{"formula": "Al at the Σ11 (332)[1-10] symmetric tilt grain boundary in bcc Mo", "case": "substituting for Mo 2.5 Å from the boundary plane, one solute atom per 0.93 nm²", "xc": "r2SCAN meta-GGA", "remark": "this method missed its lab check", "impurity segregation energy with respect to the substitutional position in bulk Mo (negative = attractive) [eV]": -0.05}